Computed values

compound & space group & method & remark & formation energy per atom [eV per atom] & experiment \\
\hline
Tl4AsBi3 & P-43m, no. 215 & HSE06 & - & 0.16 & - \\
KSrAs & F-43m, no. 216 & SevenNet-l3i5 (machine-learned potential) & - & -0.72 & - \\
NaAsSe2 & R3m, no. 160 & PBEsol & - & -0.51 & - \\
AuSeH & P-1, no. 2 & r2SCAN+D3(BJ) & - & -0.02 & - \\
HfTa3C2As2 & P3m1, no. 156 & vdW-DF3-opt1 & doubtful: it includes the strain energy of another functional's geometry & -0.78 & - \\
TiAl3Co4 & Im-3m, no. 229 & PBEsol & - & -0.60 & - \\
Ba2AsCl & P4/mmm, no. 123 & HSE06 & - & -1.82 & - \\
LaMg3 & P6_3/mmc, no. 194 & mBEEF & doubtful: it includes the strain energy of another functional's geometry & -0.09 & LaMg3 (Fm-3m): formation enthalpy = -12.9 kcal/mol (298 K) \\
CaIrAl4Si2 & P4/mmm, no. 123 & r2SCAN & - & -0.60 & - \\
MgPtPd2 & P4/mmm, no. 123 & RPA@r2SCAN & - & -0.54 & - \\
TiTa2VC3 & R3m & LDA & doubtful: it includes the strain energy of another functional's geometry & -0.62 & - \\
SrAu2Al3 & P6/mmm, no. 191 & BEEF-vdW & - & -0.49 & - \\
CaRhSiN & P4/nmm & PBEsol & - & -1.11 & - \\
GaB3N2P2 & Imm2, no. 44 & rev-vdW-DF2 & - & -0.10 & - \\
Pt4Pb & I4/m, no. 87 & RPA@r2SCAN & - & -0.01 & - \\
ScRhNiHg & F-43m, no. 216 & vdW-DF-cx & - & -0.42 & - \\